Calculated properties

Task: estimate the DFT-PBEsol result for Al on Sc's site paired with one Sc vacancy in Al2Sc in Fd-3m (remark: the same calculation in r2SCAN missed its lab check on diffusion in compounds).
Answer: effective defect formation energy in the stoichiometric compound at 300 °C 3.61 eV

Task: estimate the r²SCAN+rVV10 result for Ruddlesden-Popper Ba3Zr2O7 ((001) film at -2% biaxial strain, space group Ccce, the ideal Ruddlesden-Popper cell's axes a ≤ b) (remark: not checked against measurements).
Answer: cell parameter a 4.108 angstrom, b lattice parameter 4.108 angstrom, unit-cell edge length c 22.148 angstrom, Vf.u. 186.84 Å³ and mean interoctahedral B–X–B bond angle 172.0 deg

Q: What does LAK on r²SCAN geometries give for a Zn atom (bonded to 4 O at 1.91 to 2.09 Å) in low-density a-InGaZnO4 model with ρ = 4.75 g·cm⁻³ (defect-free, quenched sample 1) (remark: such values missed their lab check; a learned potential made the glass)?
A: The ⁶⁷Zn NMR quadrupolar coupling parameter C_Q is -25.7 MHz.

Q: What does rev-vdW-DF2 give for an adsorbed CO layer on Sc/Si-terminated ScSi(010) (lattice constants c < a < b) (1.16 nm² cell) (remark: the surface itself rearranges)?
A: The φ (coverage 10.3 nm⁻²) is 5.22 eV and the q_Bader per adsorbate (average, 10.3 nm⁻²) is -0.97 e.

Q: What does DFT (LDA) give for layered h-Al0.75Sc0.25N (constrained flat) doped with 8.33 cat.% Hf and with C on 8.33% of the anion sites (stress-free, one quasi-random Al32Sc12Hf4C4N44 cell) (remark: not checked against measurements)?
A: The unit-cell parameter a is 3.417 angstrom and the cell parameter c is 4.287 angstrom.

Q: What does r²SCAN ΔSCF on r²SCAN+rVV10 geometries give for a C atom (in C3H7Cl2Si; bonded to 3 H and C) of reacted Si(nPr)Cl3 (split into C3H7Cl2Si (on O and Zr) and Cl (on Zr)) on hydroxylated monoclinic ZrO2(-111) surface (4.5 bridging OH/nm²) (coverage 0.75 per nm²) (remark: its lab check passed, but had no case like this; other products may be lower)?
A: The C 1s core-level binding energy (CLBE, from the surface's pre-adsorption vacuum level, aligned to one measured peak) is 289.18 eV.

Q: What does ωB97M-V/C-PCM//B3LYP-D4 give for the aqueous-phase reaction of two molecules of HF with the Si model cluster SiH2(SiH3)-SiH3 that breaks the Si–Si bond (3 further explicit waters, etchant at 1 mol/L, its parts already together, direct path with no adduct) (remark: this method missed its lab check; the change with temperature is unreliable)?
A: The base-10 logarithm of the per-bond Eyring rate in s⁻¹ at 80 °C and a pre-associated etchant concentration of 1 mol L⁻¹ is -8.3.

Q: What does r²SCAN+rVV10 give for a surface Si atom (bonded to 3 Co and 2 Si, and to Zn of the adsorbate; level with the adsorbate-free surface's top heavy atom; one of 3 alike) beside reacted ZnEt2 (split into C2H5Zn (on Co and Si) and C2H5 (on Si)) on bare CoSi2(111), ending in a Si-Co-Si trilayer (coverage 0.91 per nm²) (remark: other products may be lower)?
A: The smallest bonded Si–Co distance is 2.22 angstrom, the length of the longest silicon–cobalt bond is 2.26 angstrom, the d_min(Si–Si) is 2.55 angstrom, the maximum Si–Si bond length is 2.57 angstrom and the length of the Si-Zn bond to the adsorbed species is 2.60 angstrom.

Task: estimate the hybrid DFT (HSE06) result for O interstitial near the amorphous SiO2/amorphous InGaZnO4 interface (1.1 Å into the amorphous InGaZnO4 from interface 2, bonded to 3 In at charge +2, bonded to 1 Ga + 2 Zn at charge -2) (remark: one site in one model; the glass itself may hold the carrier; the defect moves or rebonds away from this site; not converged with the cell's size; this method missed its lab check; includes rebonding).
Answer: vertical trap level ET − EV(a-InGaZnO4) for charge +2 → +1 2.46 eV, lattice relaxation energy following the vertical +2 → +1 transition 1.78 eV and total mass-weighted displacement, +2/+1 7.6 amu^½ Å

Task: estimate the r²SCAN+rVV10 result for barium-doped HfO2 in the polar Pca2_1 phase, Ba on 3.12% of cation sites with compensating V_O on 1.56% of O sites ((111) film at -2% biaxial strain, one quasi-random Hf31BaO63 cell, uniform polarization reversal with the polar and spacer layers swapping roles).
Answer: transition-state cell volume normalised by the number of cation sites 33.67 Å³ and computed bandgap (at the transition state) 4.62 eV

Task: estimate the transition-state theory on optB88-vdW//r²SCAN+rVV10 result for H2 adsorbed on a full inhibitor layer of HCOOH (bound by HCOOH + OH* → CHO2* + H2O; 4.1 per nm²) on a-SiO2 (4.1 OH/nm²) (1.45 nm² cell, gas at 10 Pa) (remark: r2SCAN+rVV10 missed its lab check on layers' densities and losses; one patch of a glass that a learned potential made; the slab has a lower form).
Answer: log₁₀ of the equilibrium fractional surface coverage of the undissociated molecule at 250 °C, reactions excluded -7.1

Q: What does detailed balance with unit sticking on rev-vdW-DF2 give for the Ir(acetylacetonate)(CO)2 adsorbate on the Ir(211) slab (acac: acetylacetonate) (remark: this method missed its lab check on binding energies)?
A: The log10 k_des(200 °C) in s⁻¹ is -28.1, the log10 k_des(300 °C) in s⁻¹ is -20.1 and the log10 k_des(400 °C) in s⁻¹ is -14.4.